DFT results

Q: What does r2SCAN give for the O site occupied by C in a stack of amorphous Al₂O₃ between two Mo(110) contacts with an extra 6.2 O per nm² (interface #1, 8.9 Å from the electrode's outermost atomic layer, in amorphous Al₂O₃, CN = 3 (Al), 8.9×10¹³/cm²) (remark: one site in one model; a lone defect's would differ; not checked against measurements)?
A: The formation energy for an electron chemical potential equal to the electrode Fermi level, using graphite and gas-phase O₂ molecules as references is 7.98 eV.

Q: What does HSE06 give for interstitial O in a stack of monoclinic HfO2(010) between TiN(001) electrodes with 3.7 more O per nm² (2.3 Å inside the electrode from interface 1, 9.4×10¹³ per cm²) (remark: one site in one model; the defect moves or rebonds away from this site; not checked against measurements)?
A: The formation energy with E_F at the electrode Fermi level, relative to O₂ molecules is 1.03 eV.

Task: estimate the LAK result for Ta on Si's site in a stack of amorphous SiO₂ between TaN(001) electrodes with 4.0 more O per nm² (2.2 Å from the electrode surface plane at interface 1, coordinated by 4 O, 8.0×10¹³ cm⁻²) (remark: one site in one model; the defect moves or rebonds away from this site; includes another atom's leaving its site; not checked against measurements).
Answer: formation energy at the electrode's Fermi level (against bcc Ta and Si) -0.22 eV

Q: What does HSE06 give for O vacancy in amorphous HfO₂ stack with W(110) electrodes (interface #1, 5.8 Å from the electrode's outermost atomic layer, in amorphous HfO₂, CN = 4 (Hf), 8.8×10¹³/cm²) (remark: one site in one model; not checked against measurements)?
A: The formation energy with E_F at the electrode Fermi level, relative to O₂ molecules is 5.85 eV, the E_scav(O), this site → interstitial in the electrode interior (negative = exothermic) is 6.37 eV and the ΔE(O: this site → nearer interface), negative if favorable is 1.48 eV.

Q: What does LAK give for interstitial H in a stack of orthorhombic Hf0.5Zr0.5O2 between TiN(111) electrodes with 5.6 more O per nm² (5.6 Å from the electrode's outer plane at interface 1, in the orthorhombic Hf0.5Zr0.5O2, 6.3×10¹³ per cm²) (remark: one site in one model; only one void was searched; not checked against measurements)?
A: The formation energy with E_F at the electrode Fermi level, relative to H₂ molecules is -0.05 eV.

Q: What does HSE06 give for nitrogen on oxygen's site in a stack of monoclinic ZrO₂(010) sandwiched between TiN(001) electrodes with 5.5 more oxygen atoms per nm² (N = 9.2×10¹³ cm⁻², 0.7 Å from the electrode's outermost plane at interface 1, site with 1 Ti and 2 Zr bonds) (remark: one site in one model; the defect moves or rebonds away from this site; includes another atom's leaving its site; includes a wider rearrangement of the stack; not checked against measurements)?
A: The E_f at the electrode's E_F (N₂ and O₂ molecule references) is 2.81 eV.

Q: What does PBEsol give for Cl on O's site in a stack of orthorhombic Hf0.5Zr0.5O2 between W(001) electrodes with 6.0 more O per nm² (N = 7.5×10¹³ cm⁻², 1.5 Å from the electrode's outermost plane at interface 1, site with 1 W and 2 Zr bonds) (remark: one site in one model; the defect moves or rebonds away from this site; not checked against measurements)?
A: The E_f at the electrode's E_F (Cl₂ and O₂ molecule references) is 3.10 eV.

Task: estimate the LAK result for the O site occupied by F in a stack of amorphous Ta₂O₅ between two TiN(001) contacts (N = 8.6×10¹³ cm⁻², 2.0 Å from the electrode's outermost plane at interface 1, site with 2 Ta and 1 Ti bonds) (remark: one site in one model; includes another atom's leaving its site; includes a wider rearrangement of the stack; not checked against measurements).
Answer: E_f at the electrode's E_F (F₂ and O₂ molecule references) 0.98 eV

Q: What does PBEsol give for the O site occupied by H in a stack of amorphous HfO₂ between two TaN(001) contacts (N = 8.0×10¹³ cm⁻², 1.7 Å from the electrode's outermost plane at interface 1, site with 3 Hf and 1 Ta bonds) (remark: one site in one model; not checked against measurements)?
A: The E_f at the electrode's E_F (H₂ and O₂ molecule references) is 5.13 eV.

Task: estimate the HSE06 result for O vacancy in amorphous HfO₂ stack with Pt(111) electrodes (interface #2, 5.2 Å from the electrode's outermost atomic layer, in amorphous HfO₂, CN = 4 (Hf), 9.9×10¹³/cm²) (remark: one site in one model; a lone defect's would differ; run without spin; not checked against measurements).
Answer: formation energy with E_F at the electrode Fermi level, relative to O₂ molecules 1.38 eV, E_scav(O), this site → interstitial in the electrode interior (negative = exothermic) 2.33 eV and ΔE(O: this site → nearer interface), negative if favorable 0.18 eV

Task: estimate the PBEsol result for interstitial C in a stack of amorphous SiO2 between Mo(110) electrodes with 1.8 more O per nm² (in the electrode's outer plane at interface 1, 8.9×10¹³ per cm²) (remark: one site in one model; includes a wider rearrangement of the stack; not checked against measurements).
Answer: formation energy at the electrode's Fermi level (against graphite) -0.49 eV

Q: What does HSE06 give for interstitial H in a stack of monoclinic HfO2(001) between Ti3AlC(001) electrodes (8.5 Å from the electrode's outer plane at interface 1, in the monoclinic HfO2, 7.5×10¹³ per cm²) (remark: one site in one model; run without spin; only one void was searched; not checked against measurements)?
A: The formation energy with E_F at the electrode Fermi level, relative to H₂ molecules is 0.48 eV.

Task: estimate the LAK result for single missing O atom in a stack of amorphous SiO₂ between two TiN(001) electrodes with 1.7 further O atoms per nm² (interface #2, 8.3 Å from the electrode's outermost atomic layer, in amorphous SiO₂, CN = 2 (Si), 8.6×10¹³/cm²) (remark: one site in one model; not checked against measurements).
Answer: formation energy with E_F at the electrode Fermi level, relative to O₂ molecules 6.46 eV, scavenging reaction energy, this site's O to an inner N site of the electrode with the N pushed interface-ward or into the interface, negative if favorable 4.27 eV, energy change on transferring O from this site to a pre-existing N vacancy in the gate metal (negative if favorable) 1.94 eV and ΔE(O: this site → nearer interface), negative if favorable 2.13 eV

Task: estimate the r2SCAN result for Ru on Si's site in a stack of amorphous SiO2 between Ru(0001) electrodes with 1.1 more O per nm² (2.1 Å from the electrode surface plane at interface 1, coordinated by 4 O, 10.5×10¹³ cm⁻²) (remark: one site in one model; includes another atom's leaving its site; not checked against measurements).
Answer: formation energy at the electrode's Fermi level (against hcp Ru and Si) 4.95 eV

Task: estimate the r2SCAN result for single missing O atom in a stack of amorphous Al₂O₃ between two TaN(001) electrodes with 4.8 further O atoms per nm² (interface #2, 7.8 Å from the electrode's outermost atomic layer, in amorphous Al₂O₃, CN = 3 (Al), 8.0×10¹³/cm²) (remark: one site in one model; not checked against measurements).
Answer: formation energy with E_F at the electrode Fermi level, relative to O₂ molecules 6.89 eV, E_scav(O), this site → interstitial in the electrode interior (negative = exothermic) 5.89 eV and ΔE(O: this site → nearer interface), negative if favorable 3.65 eV

Task: estimate the PBEsol result for an O vacancy in a stack of amorphous Al₂O₃ sandwiched between W(110) electrodes, with an excess of 6.2 O per nm² (N = 8.8×10¹³ cm⁻², 1.3 Å from the electrode's outermost plane at interface 1, site with 1 Al and 3 W bonds) (remark: one site in one model; includes a wider rearrangement of the stack; not checked against measurements).
Answer: formation energy with E_F at the electrode Fermi level, relative to O₂ molecules 4.14 eV, E_scav(O), this site → interstitial in the electrode interior (negative = exothermic) 4.30 eV and ΔE(O: this site → nearer interface), negative if favorable -0.23 eV